DFT results

Within TASK on r2SCAN geometries, As-substituted Ge (Fd-3m, dopant site fraction 3.12%, dopant density 1.4×10²¹ cm⁻³) (periodic dopants in charge state q = 0, undoped lattice parameters from r2SCAN, w/o SOC, CB edge taken as Ec(L)) (remark: the same calculation in HSE06 missed its lab check; the Fermi level is uncertain; the sampled k-points may miss some valleys) is found to have a Fermi level position above the VBM of 1.283 eV and a doping-induced increase in optical bandgap of 0.628 eV. The reaction O-H* + InMe3 → O-InMe2* + CH4 (first ligand exchange) on hydroxylated monoclinic ZrO2(-111), with 4.5 bridging OH per nm² (1.33 nm² cell) was studied in r2SCAN+rVV10 (remark: includes a rearrangement of the surface), where its zero-point energy correction to the adsorption energy before reaction equals 0.07 eV. Within a collision-limit estimate on ωB97M-V//PBE0-D3(BJ), the gas-phase reaction ReCp(CO)2(PMe3) → ReCp(CO)(PMe3) + CO (remark: not checked against measurements; a ground state's spin is unsure) is found to have a maximum possible log10 k∞ at 200 °C, k∞ in s⁻¹ of -14.2, a maximum possible log10 k∞ at 300 °C, k∞ in s⁻¹ of -8.5 and a maximum possible log10 k∞ at 400 °C, k∞ in s⁻¹ of -4.5. Within HISS, V_O near the SiO2/Si3N4 interface (2-coordinated site (all Si) in amorphous SiO2, 0.4 Å away from interface 1) (remark: one site in one model; the carrier is trapped on other atoms nearby; the same calculation in HSE06 missed its lab check) is found to have an E(0/-1) − EV, with EV of amorphous Si3N4 of 3.80 eV and an E(-1/-2) − EV, with EV of amorphous Si3N4 of 4.50 eV. Within PBE0-D3(BJ)//ωB97X-D3(BJ), the gas-phase dissociation SnCl2(NEtMe) → SnCl(NEtMe) + Cl (remark: not checked against measurements) is found to have a BDE(0 K) of 2.32 eV. Within RPBE//rev-vdW-DF2, CH2CHC* dissociation to CHCHC* + H* on Si-terminated PtSi(011) (cell axes ordered b < a < c) (remark: not checked against measurements) is found to have a reaction energy E_rxn, non-interacting separate adsorbates of 0.59 eV. Within PBEsol + defect scattering theory, a nitrogen interstitial defect in Al3Sc (Pm-3m) (remark: not checked against measurements) is found to have a specific residual resistivity (dilute limit) of 17.7 μΩ cm per at.%. A germanium-for-arsenic substitution in cubic GaAs (charge state -1) was studied in r2SCAN meta-GGA (remark: such values missed their lab check, which had only other elements; one k-point can split like atoms by about 0.3 eV), where its initial-state Ga 2p core-level binding-energy shift relative to the perfect crystal, averaged over 4 atoms 2.4 Å from the defect center equals -0.65 eV.